Computed values

According to PBEsol (partly with r2SCAN force constants) + T-matrix and Boltzmann transport, Pb on In's site in ZnInGaO4 (R3m) (ordered model, charge +1, no free-carrier scattering, averaged over directions) (remark: the same calculation in r2SCAN missed its lab check on dopants that give free carriers; the defect's scattering is probably a little low; the real, disordered material conducts heat much less well) has a lattice thermal conductivity at 300 K (1e17 defects/cm³) of 22.7 W/(m K), a lattice thermal conductivity at 300 K (1e18 defects/cm³) of 22.7 W/(m K), a lattice thermal conductivity at 300 K (1e19 defects/cm³) of 22.4 W/(m K), a lattice thermal conductivity at 300 K (1e20 defects/cm³) of 20.1 W/(m K) and a lattice thermal conductivity at 300 K (1e21 defects/cm³) of 13.3 W/(m K). At the ωB97X-D3(BJ) level, the ligand redistribution GeH(CH₂CH₃)₃(g) + Zn(C₂H₅)₂(g) → Ge(CH₂CH₃)₄(g) + ZnH(C₂H₅)(g) shows a Ge-C distance (new bond in the first product) of 1.96 Å, a Ge-C Mayer bond order (new bond in the first product) of 1.03, a Hirshfeld charge on the Ge in the first product of 0.38 e, a Zn-H distance (new bond in the second product) of 1.54 Å, a Zn-H Mayer bond order (new bond in the second product) of 0.94 and a Hirshfeld charge on the Zn in the second product of 0.41 e. At the rev-vdW-DF2 level, an ordered monolayer of the alkyne C20H38 (R-C≡CH → RCC* + ½ H2, R = octadecyl) on clean Ni(111) (packing density 3.85 molecules/nm², 1 per supercell) (remark: not checked against measurements; uncertain by about 0.2 μB) shows a change in the ferromagnetic slab's spin moment on coating of -1.3 μB per molecule. At the DFT-HSE06 level, Sn replacing Hf neighboring In replacing Hf (Sn_Hf–In_Hf) in monoclinic hafnium dioxide (P2₁/c) (charge 0, spin 1/2, about C1 symmetry, nucleus: O with 3 Hf at 2.03 to 2.16 Å, 2.77 Å from the atom with the most spin) (remark: a lower, rearranged state exists) shows a principal ¹⁷O hyperfine value (smallest in size) of 0.49 MHz, a principal ¹⁷O hyperfine value (middle in size) of 0.89 MHz, a principal ¹⁷O hyperfine value (largest in size) of -26.1 MHz and a core-polarization part of the isotropic ¹⁷O hyperfine coupling of 7.49 MHz. At the r2SCAN+rVV10 level, the band of the antisymmetric N-H stretch of NH2 bonded to Hf (the higher in wavenumber of 2 such; one mode per cell) at the reacting site after the step N-H* + N-Hf(NH2)3* → (N)2Hf(NH2)2* + NH3 (earlier: HfCl4 binds at N-H and loses Cl as HCl, then NH3 replaces the grafted group's Cl with NH2, releasing HCl (three times)) on β-Si₃N₄(0001) with NH₂ and NH coverages of 6.0 and 6.0 nm⁻² (in-plane cell area of 1.5 nm²) (remark: such values missed their lab check in r2SCAN+rVV10; the product may have lower forms) shows a harmonic wavenumber of 3594 cm-1, an anharmonic wavenumber (Morse estimate) of 3436 cm-1 and a harmonic wavenumber with D in place of H of 2646 cm-1. At the HSE06//r2SCAN+rVV10 level, the removal of one surface atom as AlF3(g) on AlN (101̄0) slab with every top Al bonded to one NH₂ and every top N to one H, plus 8.6 adsorbed HF per nm² (surface area of 0.93 nm² per cell) (remark: not checked against measurements; a rebuilt layer, which a real surface needn't reach; an upper bound) shows a removal energy (at the easiest site found, with any ligands taken from the surface) of 3.83 eV. At the optB88-vdW//rev-vdW-DF2 level, CH2OH adsorbed on Mo(110) precovered with 1.1 PhMe per nm² (1.75 nm² cell) (remark: the same calculation in rev-vdW-DF2 missed its lab check on clean surfaces) shows a formation energy (against CH4(g), H2O(g) and H2(g)) of 0.76 eV. According to r2SCAN+rVV10 with HSE06 band edges + a hydrogenic model with r2SCAN's band mass, P replacing Te (P_Te) in tellurobismuthite (bismuth(III) telluride) (Wyckoff 6c, local environment 3 × Bi and 2 × Te, avg. neighbor distance 3.36 Å) (remark: spin-orbit coupling matters here, and is left out; not converged with the cell's size; this method missed its lab check) has a transition level above valence band (0/-1) of 0.00 eV and a transition level below conduction band (0/-1) of 0.84 eV. At the r2SCAN+rVV10 level, a shorted capacitor of wurtzite Ga0.67Sc0.33N (0001) between Si-ended CoSi2(111) electrodes (8 cation planes thick, ordered alloy with zigzag chains of the rarer cation, fluorite-type CoSi2 strained to fit the film, abrupt single-domain model, at the interface that the polarization points away from) (remark: not checked against measurements) shows an areal density of contacts from the film's Sc to the electrode's Si of 5.9 per nm², a shortest length of contacts from the film's Sc to the electrode's Si of 2.74 Å and a mean length of contacts from the film's Sc to the electrode's Si of 2.94 Å. According to HSE06 on r2SCAN geometries, an O atom (bonded to 4 Zn; 2.71 Å from the defect) at an O vacancy (charge 0; the missing O was bonded to 4 Zn; nearest metals Zn at 1.4 Å, Zn at 1.4 Å, Zn at 1.7 Å, Zn at 3.1 Å and Zn at 3.4 Å) in Ga-Zn-O in the amorphous phase (Ga:Zn at. ratio 1:2) (remark: such values missed their lab check; a learned potential made the glass) has a quadrupole coupling C_Q of ¹⁷O of -2.07 MHz. According to rev-vdW-DF2 on r2SCAN+rVV10 geometries, one Ne atom on a free-standing trigonal-prismatic (1H) MoS₂ monolayer with one missing S in each face at the closest possible spacing (remark: r2SCAN+rVV10 missed its lab check on the few such cases measured; bonds of the sheet break open; assumes that the spin changes freely; partly strain, at r2SCAN+rVV10's lattice constant) has a barrier to pass through the sheet from its physisorption well of 6.73 eV. According to rev-vdW-DF2, SiH2CH3 adsorbed on Ni/Si-terminated NiSi(111) precovered with 1.9 (EtCp) per nm² (1.54 nm² cell) has a net Bader charge on the adsorbate of 0.00 e, a work function change on adsorption of 0.07 eV and a highest harmonic wavenumber of the adsorbate of 3017 cm-1. According to DFT-PBEsol, the band of the antisymmetric C-H stretch of CH3 bonded to In (4 modes per cell) at the reacting site after the step InMe3 → InMe2* + Me* on Ru(0001) surface with a (2×2) overlayer of O in hcp hollows at 0.25 ML coverage (in-plane cell area of 1.0 nm²) (remark: another conformer than in r2SCAN+rVV10; the product may have lower forms) has a mean length of the stretching bonds of 1.102 Å. At the DFT-r2SCAN level, Si replacing Zr neighboring Nb replacing Zr (Si_Zr–Nb_Zr) in monoclinic zirconium oxide (charge +1, C1 symmetry, atom: the defect's Si, with 4 O as neighbours) shows an on-site force constant (stiffest axis, with all other atoms held) of 41.3 eV/Å², an on-site force constant (middle axis, with all other atoms held) of 38.1 eV/Å² and an on-site force constant (softest axis, with all other atoms held) of 26.6 eV/Å². According to HSE06 (relaxed in HSE06), one H2O inserted into the amorphous Ga₂O₃ network as either an intact molecule or a pair of hydroxyls (at a site beside a void where it rests at charge 0 as two hydroxyls, with O bonded to Ga at 1.89 Å, Ga at 2.10 Å, and O bonded to Ga at 1.87 Å, Ga at 1.90 Å, Fermi level at the conduction band minimum, against water vapour) (remark: a learned potential made the glass; not checked against measurements, and a related check on crystals missed; without dispersion; one site in one model; includes a lasting rearrangement of the glass) has a formation energy (charge 0) of -0.75 eV. At the DD-PBE0 on HSE06 geometries level, Na replacing Zn neighboring Cu replacing Zn (Na_Zn–Cu_Zn) in wurtzite zinc(II) oxide (charge -1, spin 1/2, about Cs symmetry, nucleus: Na with 4 O at 2.18 to 2.22 Å, part of the defect, 3.11 Å from the atom with the most spin) shows a quadrupole coupling eQVzz/h of ²³Na of -0.40 MHz and a net spin on the atom (in its Voronoi cell) of 0.001 electrons. At the RPBE on r2SCAN+rVV10 geometries level, a wurtzite-structured Al₀.₆₇Sc₀.₃₃N(0001) thin film with ruthenium (0001) top and bottom electrodes shorted together (8 cation planes thick, ordered alloy with zigzag chains of the rarer cation, hcp Ru strained to fit the film, abrupt single-domain model, with 1 N added for each outermost cation at its top interface, polarized away from the top interface) (remark: the same calculation in HSE06 missed its lab check) shows an electron barrier (interface that the polarization points away from) of 2.21 eV, an electron barrier (interface that the polarization points toward) of 1.40 eV, a hole barrier (interface that the polarization points away from) of 0.55 eV and a hole barrier (interface that the polarization points toward) of 1.36 eV. At the r2SCAN+rVV10 level, a top Sn atom (originally bonded to 5 O) carrying 3 OiPr (the surface has 3 H on its O atoms) on clean rutile SnO₂(110) surface (surface area of 1.29 nm² per cell) (remark: a state may be metastable; sensitive to the slab's thickness) shows a Bader charge of the Sn atom of 2.52 e, a total Bader charge of the ligands of -1.84 e, an outward displacement of the Sn atom of 2.35 Å, a length of the Sn atom's shortest bond to the surface of 2.08 Å and a number of the Sn atom's remaining bonds to the surface of 3. According to DFT-HSE06, H at an interstitial site neighboring Y replacing Hf (Hᵢ–Y_Hf) in HfSiO₄ (hafnium orthosilicate) (I4₁/amd) (charge +1, spin 1/2, about C1 symmetry, nucleus: O with 1 Si at 1.68 Å, 1 Hf at 2.18 Å and 1 Y at 2.63 Å, with the most spin) has a principal ¹⁷O hyperfine value (smallest in size) of 37.9 MHz, a principal ¹⁷O hyperfine value (middle in size) of 38.7 MHz, a principal ¹⁷O hyperfine value (largest in size) of -240 MHz and a core-polarization part of the isotropic ¹⁷O hyperfine coupling of 78.0 MHz. At the r2SCAN+rVV10//rev-vdW-DF2 level, ZrBr₄ at Al-terminated ZrAl₃(110) (D0₂₃ phase) (remark: the same calculation in rev-vdW-DF2 missed its lab check on binding energies) shows a harmonic free energy of adsorption at 10 Pa (200 °C) of -1.28 eV, a harmonic free energy of adsorption at 10 Pa (300 °C) of -1.00 eV and a harmonic free energy of adsorption at 10 Pa (400 °C) of -0.73 eV. At the ωB97M-V/SMD//B3LYP-D4 level, the intermediate in the aqueous cleavage of the Si-H bond of Si(OH)-H on an edge of a ten-atom cage cut from silicon and capped with H, as on a (100) face (a cluster model of silicon) by OH⁻ with N(CH3)4⁺ (3 further explicit waters, etchant at 1 mol/L, its parts already together, associative path; at this point: adduct) shows a Si-H Wiberg bond order (bond to the leaving group) of 0.84, an intrinsic atomic orbital charge on the central Si of 0.96 e and an intrinsic atomic orbital charge on the leaving H of -0.20 e. According to rev-vdW-DF2, adsorbed CHNH₂ on the Al/Cu-terminated (001) facet of the η2 phase of CuAl (lattice parameters a > c > b) (remark: this method missed its lab check) has a formation energy (against CH4(g), NH3(g) and H2(g)) of 0.86 eV. According to DD-PBE0, substitutional Cl at the O site in a-InGaZnO with In:Ga:Zn = 1:1:4 (averaged across sites) (remark: a learned potential made the glass; not checked against measurements; the sites that gave a value needn't be typical) has a Fermi level, counted upwards from the conduction band minimum, at which the ion takes two electrons and parts into a neutral O vacancy and a distant ion (charge +1) of -0.07 eV. At the DFT-r2SCAN level, RhAl (Pm-3m) (in tension along [111], other stresses relaxed) (remark: past the first instability in r2SCAN) shows a transverse strain (perpendicular to the load and to [1-10], at 17.5% tensile strain) of -4.2 %, a transverse strain (perpendicular to the load and to [1-10], at 20% tensile strain) of -4.8 %, a transverse strain (perpendicular to the load and to [1-10], at 22.5% tensile strain) of -5.3 %, a transverse strain (perpendicular to the load and to [1-10], at 25% tensile strain) of -5.8 %, a transverse strain (perpendicular to the load and to [1-10], at 27.5% tensile strain) of -6.4 % and a transverse strain (perpendicular to the load and to [1-10], at 30% tensile strain) of -6.9 %.